First-principles data

Task: estimate the r2SCAN+rVV10 result for MgSeO₃ (space group Pnma, no. 62).
Answer: theoretical band gap 4.62 eV

Task: estimate the DFT-r2SCAN result for InNbO₃ (space group R3, no. 146).
Answer: formation energy -2.30 eV per atom